clean TiN(100) surface, reaction C4H9S* + H2O → BuSH + OH* at a full inhibitor layer of butanethiol (bound by BuSH → C4H9S* + ½ H2; 5.6 per nm²), slab cell with a surface area of 1.78 nm² by r2SCAN+rVV10 -> H–S separation at the saddle point for the bond that forms 1.51 Å, O–H separation at the saddle point for the bond that breaks 1.33 Å, shorter of the two scissile sulfur–titanium bond distances at the transition state 2.63 Å, longer of the two scissile S–Ti bond lengths in the TS geometry 3.72 Å, lower bound on the saddle-point imaginary frequency 512 cm⁻¹, zero-point energy difference between the transition state and the separated reactants -0.04 eV